Computed values

Q: What does DFT-r2SCAN give for a neutral Ru antisite on the Al site (RuAl) in RuPdGaAl (#47) (cell size N_atoms = 32)?
A: The mean outward displacement of first-shell atoms from the defect site is 0.048 Å and the displacement d_max of the most displaced host atom is 0.080 Å.

Q: What does LDA (VWN) give for a Mg atom occupying a Nb lattice site (MgNb) (5-fold site) in tetragonal Nb4N3 (25% Mg substitution)?
A: The DOS within ~0.4 eV of E_F is 0.319 states/eV per atom.

Task: estimate the DFT-PBEsol result for a (110)-cut slab of Co4Cu (thickness ≈ 12 Å, indexed as {210} in the underlying cubic cell, Pt substituted for the outermost Co).
Answer: mean nearest-neighbour distance 2.441 Å, z_max − z_min of the atomic positions 11.05 Å and distance from a substituent to the closest unsubstituted atom of the slab 2.477 Å

Q: What does optB86b-vdW give for Mg2HfPd9 (#123)?
A: The DOS within ~0.4 eV of E_F is 0.796 states/eV per atom.

Task: estimate the HISS+SOC result for a two-dimensional (2D) nanosheet of TiGeTe4 (#36) (layer number N = 1).
Answer: E_vac − E_VBM 5.0 eV

Q: What does DFT-r2SCAN give for a neutral Sb-site vacancy (VSb) (3-fold site) in Sb4O5Br2 (#14) (44-atom host supercell, chemical potentials taken from the elemental phases)?
A: The formation energy is 4.3 eV.

Task: estimate the DFT-PBEsol result for chalcopyrite CdSnSb2.
Answer: ΔH_f 0.0 eV/atom

Task: estimate the DFT-HSE06 result for the (11-20) surface of MgLaNi2P2 (P-3m1) (7.9 Å film).
Answer: DOS within ~0.2 eV of E_F 0.329 states/eV per atom